First-principles data

Zr3Ru3Ir3AlIn2 [Imm2]
functional: PBEsol
formation energy per atom: -0.65 eV/atom

monoclinic ordered LaP₀.₂₅As₀.₂₅Sb₀.₅ [P2/m], +1% [001] uniaxial strain, lateral dimensions fixed
functional: PBEsol
density of states N(E) averaged over approximately EF ± 0.2 eV: 0.150 states/eV per atom
energy relative to the unstrained structure: 1.069 meV atom⁻¹
longitudinal stress in uniaxial tension (+) or compression (−): 1.096 GPa

Be3ZnS3Se [R3m]
functional: PET-MAD-S 1.6+D3(BJ) (machine-learned potential)
c44: 47.10 GPa
νH: 0.247
longitudinal sound velocity vl (polycrystalline): 6.732 km/s
polycrystalline transverse sound velocity: 3.900 km/s
Debye characteristic temperature from elastic data: 510.4 K

rhombohedral ordered In₀.₈Ga₀.₂As₀.₆Sb₀.₄ [R3m], biaxially strained by +1.5% in the (112̄0) plane
functional: SOGGA
V/N: 29.8 Å³ per atom

Ba2FeSbO6 [Fm-3m]
functional: r2SCAN
remark: not the ground state
formation energy per atom: -2.35 eV/atom

tetragonal As1 F5 O1 Rb2 [I4mm], biaxially strained by -0.5% in the (110) plane
functional: HSE06+BSE
Eb^exc of the direct-exciton ground state: 2.916 eV

V2O5 [P-1]
functional: rVV10
remark: doubtful
unit-cell parameter a: 4.282 Å
unit cell dimension c: 6.724 Å

trigonal O1 Rb6 Te2 [P3̄m1], lattice parameters set to Cs₆OTe₂ values
functional: PBEsol+D4
calculated electronic band gap: 1.31 eV